crystal & system & method & remark & result \\
\hline
an isolated pair of neutral Be and F atoms & lowest electronic state found, the interaction energy over the bare nuclei's repulsion & scalar-relativistic r2SCAN & not checked against measurements & interatomic screening function at 0.25 Å separation 0.274; interatomic screening function at 0.3 Å separation 0.221; interatomic screening function at 0.35 Å separation 0.183; interatomic screening function at 0.4 Å separation 0.156; interatomic screening function at 0.45 Å separation 0.136; interatomic screening function at 0.5 Å separation 0.117 \\
free pair of neutral arsenic and bismuth atoms & lowest state found, V(r)/(Z_1Z_2e²/4πε_0r) & scalar-relativistic r2SCAN & not checked against measurements; lacks spin-orbit coupling, which matters here & interatomic screening function at 1.8 Å separation 0.000204; interatomic screening function at 2 Å separation -2.98e-05; interatomic screening function at 2.2 Å separation -0.000138 \\
free pair of neutral iron and iodine atoms & lowest state found, V(r)/(Z_1Z_2e²/4πε_0r) & scalar-relativistic r2SCAN & not checked against measurements & interatomic screening function at 1.3 Å separation 0.00284; interatomic screening function at 1.4 Å separation 0.00192; interatomic screening function at 1.5 Å separation 0.00126; interatomic screening function at 1.6 Å separation 0.000784; interatomic screening function at 1.8 Å separation 0.000181; interatomic screening function at 2 Å separation -0.000132 \\
free pair of neutral lithium and nickel atoms & lowest state found, V(r)/(Z_1Z_2e²/4πε_0r) & scalar-relativistic r2SCAN & not checked against measurements & interatomic screening function at 0.07 Å separation 0.600; interatomic screening function at 0.1 Å separation 0.503; interatomic screening function at 0.125 Å separation 0.440; interatomic screening function at 0.15 Å separation 0.387; interatomic screening function at 0.2 Å separation 0.298; interatomic screening function at 0.25 Å separation 0.229 \\
free pair of neutral beryllium and yttrium atoms & lowest state found, V(r)/(Z_1Z_2e²/4πε_0r) & scalar-relativistic r2SCAN & not checked against measurements & interatomic screening function at 0.8 Å separation 0.0326; interatomic screening function at 0.9 Å separation 0.0239; interatomic screening function at 1 Å separation 0.0172; interatomic screening function at 1.1 Å separation 0.0123; interatomic screening function at 1.2 Å separation 0.00888; interatomic screening function at 1.3 Å separation 0.00651 \\
free pair of neutral chlorine and cadmium atoms & lowest state found, V(r)/(Z_1Z_2e²/4πε_0r) & scalar-relativistic r2SCAN & not checked against measurements & interatomic screening function at 2.2 Å separation -0.000383 \\
an isolated pair of neutral Si and Zn atoms & lowest electronic state found, the interaction energy over the bare nuclei's repulsion & scalar-relativistic r2SCAN & not checked against measurements & interatomic screening function at 0.5 Å separation 0.0677; interatomic screening function at 0.6 Å separation 0.0475; interatomic screening function at 0.7 Å separation 0.0322; interatomic screening function at 0.8 Å separation 0.0213; interatomic screening function at 0.9 Å separation 0.0144; interatomic screening function at 1 Å separation 0.0101 \\
free pair of neutral cesium and tungsten atoms & lowest state found, V(r)/(Z_1Z_2e²/4πε_0r) & scalar-relativistic r2SCAN & not checked against measurements & interatomic screening function at 0.4 Å separation 0.0588; interatomic screening function at 0.45 Å separation 0.0458; interatomic screening function at 0.5 Å separation 0.0364; interatomic screening function at 0.6 Å separation 0.0241; interatomic screening function at 0.7 Å separation 0.0162; interatomic screening function at 0.8 Å separation 0.0110 \\
free pair of neutral cobalt and cesium atoms & lowest state found, V(r)/(Z_1Z_2e²/4πε_0r) & scalar-relativistic r2SCAN & not checked against measurements; r2SCAN's free Co atom has a configuration that isn't the lowest in CCSD(T) & interatomic screening function at 1.6 Å separation 0.000656; interatomic screening function at 1.8 Å separation 0.000258; interatomic screening function at 2 Å separation 5.5e-05; interatomic screening function at 2.2 Å separation -3.27e-05; interatomic screening function at 2.4 Å separation -9.39e-05 \\
free pair of neutral cobalt and copper atoms & lowest state found, V(r)/(Z_1Z_2e²/4πε_0r) & scalar-relativistic r2SCAN & not checked against measurements; r2SCAN's free Co atom has a configuration that isn't the lowest in CCSD(T) & interatomic screening function at 1.5 Å separation 0.000721; interatomic screening function at 1.6 Å separation 0.000343; interatomic screening function at 1.8 Å separation -0.000103; interatomic screening function at 2 Å separation -0.000308 \\
free pair of neutral hydrogen and palladium atoms & lowest state found, V(r)/(Z_1Z_2e²/4πε_0r) & scalar-relativistic r2SCAN & not checked against measurements & interatomic screening function at 0.05 Å separation 0.655; interatomic screening function at 0.07 Å separation 0.573; interatomic screening function at 0.1 Å separation 0.476; interatomic screening function at 0.125 Å separation 0.411; interatomic screening function at 0.15 Å separation 0.358; interatomic screening function at 0.2 Å separation 0.280 \\
free pair of neutral sulfur and silver atoms & lowest state found, V(r)/(Z_1Z_2e²/4πε_0r) & scalar-relativistic r2SCAN & not checked against measurements & interatomic screening function at 2 Å separation -0.000347; interatomic screening function at 2.2 Å separation -0.000491 \\
free pair of neutral iron and technetium atoms & lowest state found, V(r)/(Z_1Z_2e²/4πε_0r) & scalar-relativistic r2SCAN & not checked against measurements & interatomic screening function at 0.25 Å separation 0.176; interatomic screening function at 0.3 Å separation 0.136; interatomic screening function at 0.35 Å separation 0.106; interatomic screening function at 0.4 Å separation 0.0847; interatomic screening function at 0.45 Å separation 0.0680; interatomic screening function at 0.5 Å separation 0.0553 \\
free pair of neutral neon and germanium atoms & lowest state found, V(r)/(Z_1Z_2e²/4πε_0r) & scalar-relativistic r2SCAN & not checked against measurements & interatomic screening function at 1 Å separation 0.0106; interatomic screening function at 1.1 Å separation 0.00710; interatomic screening function at 1.2 Å separation 0.00478; interatomic screening function at 1.3 Å separation 0.00327; interatomic screening function at 1.4 Å separation 0.00226; interatomic screening function at 1.5 Å separation 0.00158 \\
an isolated pair of neutral Rb and Ag atoms & lowest electronic state found, the interaction energy over the bare nuclei's repulsion & scalar-relativistic r2SCAN & not checked against measurements & interatomic screening function at 1.3 Å separation 0.00278; interatomic screening function at 1.4 Å separation 0.00197; interatomic screening function at 1.5 Å separation 0.00140; interatomic screening function at 1.6 Å separation 0.000982; interatomic screening function at 1.8 Å separation 0.000466; interatomic screening function at 2 Å separation 0.000191 \\
free pair of neutral gallium and rubidium atoms & lowest state found, V(r)/(Z_1Z_2e²/4πε_0r) & scalar-relativistic r2SCAN & not checked against measurements & interatomic screening function at 1.2 Å separation 0.00441; interatomic screening function at 1.3 Å separation 0.00326; interatomic screening function at 1.4 Å separation 0.00242; interatomic screening function at 1.5 Å separation 0.00180; interatomic screening function at 1.6 Å separation 0.00134; interatomic screening function at 1.8 Å separation 0.000754 \\
free pair of neutral titanium and tin atoms & lowest state found, V(r)/(Z_1Z_2e²/4πε_0r) & scalar-relativistic r2SCAN & not checked against measurements; r2SCAN's free Ti atom has a configuration that isn't the lowest in CCSD(T) & interatomic screening function at 1.6 Å separation 0.00134; interatomic screening function at 1.8 Å separation 0.000582; interatomic screening function at 2 Å separation 0.000157; interatomic screening function at 2.2 Å separation -9.59e-05; interatomic screening function at 2.4 Å separation -0.000244 \\
free pair of neutral tantalum and iridium atoms & lowest state found, V(r)/(Z_1Z_2e²/4πε_0r) & scalar-relativistic r2SCAN & not checked against measurements & interatomic screening function at 1 Å separation 0.00342 \\
an isolated pair of neutral Fe and Cu atoms & lowest electronic state found, the interaction energy over the bare nuclei's repulsion & scalar-relativistic r2SCAN & not checked against measurements & interatomic screening function at 2 Å separation -0.000253 \\
free pair of neutral sulfur and iridium atoms & lowest state found, V(r)/(Z_1Z_2e²/4πε_0r) & scalar-relativistic r2SCAN & not checked against measurements & interatomic screening function at 0.3 Å separation 0.122; interatomic screening function at 0.35 Å separation 0.0955; interatomic screening function at 0.4 Å separation 0.0757; interatomic screening function at 0.45 Å separation 0.0601; interatomic screening function at 0.5 Å separation 0.0481; interatomic screening function at 0.6 Å separation 0.0319 \\
an isolated pair of neutral Sc and Xe atoms & lowest electronic state found, the interaction energy over the bare nuclei's repulsion & scalar-relativistic r2SCAN & not checked against measurements & interatomic screening function at 3.25 Å separation 2.82e-05; interatomic screening function at 3.5 Å separation 1.61e-05; interatomic screening function at 3.75 Å separation 8.49e-06 \\
free pair of neutral manganese and barium atoms & lowest state found, V(r)/(Z_1Z_2e²/4πε_0r) & scalar-relativistic r2SCAN & not checked against measurements & interatomic screening function at 0.3 Å separation 0.128; interatomic screening function at 0.35 Å separation 0.101; interatomic screening function at 0.4 Å separation 0.0808; interatomic screening function at 0.45 Å separation 0.0649; interatomic screening function at 0.5 Å separation 0.0516; interatomic screening function at 0.6 Å separation 0.0333 \\
free pair of neutral phosphorus and mercury atoms & lowest state found, V(r)/(Z_1Z_2e²/4πε_0r) & scalar-relativistic r2SCAN & not checked against measurements & interatomic screening function at 2 Å separation 0.000150; interatomic screening function at 2.2 Å separation 4.68e-05; interatomic screening function at 2.4 Å separation -9.59e-06; interatomic screening function at 2.6 Å separation -2.76e-05 \\
an isolated pair of neutral Ca and V atoms & lowest electronic state found, the interaction energy over the bare nuclei's repulsion & scalar-relativistic r2SCAN & not checked against measurements; r2SCAN's free V atom has a configuration that isn't the lowest in CCSD(T) & interatomic screening function at 2.4 Å separation -0.000256 \\
free pair of neutral phosphorus and yttrium atoms & lowest state found, V(r)/(Z_1Z_2e²/4πε_0r) & scalar-relativistic r2SCAN & not checked against measurements & interatomic screening function at 0.5 Å separation 0.0686; interatomic screening function at 0.6 Å separation 0.0464; interatomic screening function at 0.7 Å separation 0.0334; interatomic screening function at 0.8 Å separation 0.0251; interatomic screening function at 0.9 Å separation 0.0188; interatomic screening function at 1 Å separation 0.0138 \\
an isolated pair of neutral Ar and Sr atoms & lowest electronic state found, the interaction energy over the bare nuclei's repulsion & scalar-relativistic r2SCAN & not checked against measurements & interatomic screening function at 3.25 Å separation 5.71e-05; interatomic screening function at 3.5 Å separation 4.07e-05; interatomic screening function at 3.75 Å separation 2.83e-05; interatomic screening function at 4 Å separation 1.86e-05 \\
free pair of neutral argon and rhodium atoms & lowest state found, V(r)/(Z_1Z_2e²/4πε_0r) & scalar-relativistic r2SCAN & not checked against measurements & interatomic screening function at 1.2 Å separation 0.00477; interatomic screening function at 1.3 Å separation 0.00338; interatomic screening function at 1.4 Å separation 0.00238; interatomic screening function at 1.5 Å separation 0.00167; interatomic screening function at 1.6 Å separation 0.00115; interatomic screening function at 1.8 Å separation 0.000495 \\
an isolated pair of neutral Mg and Sc atoms & lowest electronic state found, the interaction energy over the bare nuclei's repulsion & scalar-relativistic r2SCAN & not checked against measurements & interatomic screening function at 0.15 Å separation 0.373; interatomic screening function at 0.2 Å separation 0.286; interatomic screening function at 0.25 Å separation 0.224; interatomic screening function at 0.3 Å separation 0.182; interatomic screening function at 0.35 Å separation 0.152; interatomic screening function at 0.4 Å separation 0.125 \\
free pair of neutral calcium and xenon atoms & lowest state found, V(r)/(Z_1Z_2e²/4πε_0r) & scalar-relativistic r2SCAN & not checked against measurements & interatomic screening function at 2 Å separation 0.000978; interatomic screening function at 2.2 Å separation 0.000575; interatomic screening function at 2.4 Å separation 0.000341; interatomic screening function at 2.6 Å separation 0.000208; interatomic screening function at 2.8 Å separation 0.000133; interatomic screening function at 3 Å separation 8.99e-05 \\
free pair of neutral zinc and iridium atoms & lowest state found, V(r)/(Z_1Z_2e²/4πε_0r) & scalar-relativistic r2SCAN & not checked against measurements & interatomic screening function at 0.8 Å separation 0.0109; interatomic screening function at 0.9 Å separation 0.00737 \\
free pair of neutral zirconium and antimony atoms & lowest state found, V(r)/(Z_1Z_2e²/4πε_0r) & scalar-relativistic r2SCAN & not checked against measurements; r2SCAN's free Zr atom has a configuration that isn't the lowest in CCSD(T) & interatomic screening function at 1.8 Å separation 0.000546; interatomic screening function at 2 Å separation 0.000148; interatomic screening function at 2.2 Å separation -8.43e-05; interatomic screening function at 2.4 Å separation -0.000188 \\
O–O pair (neutral atoms, isolated) & lowest state found, V(r)/(Z_1Z_2e²/4πε_0r) & scalar-relativistic r2SCAN & not checked against measurements; the basis may hold a barely bound electron too tightly & interatomic screening function at 0.7 Å separation 0.0276 \\